DFT results

Within GGA-PBEsol, YCoRhB2C in I-4m2, No. 119 is found to have a ΔE_mix vs. I4/mmm YRh2B2C and I4/mmm YCo2B2C of 3.514 meV/atom.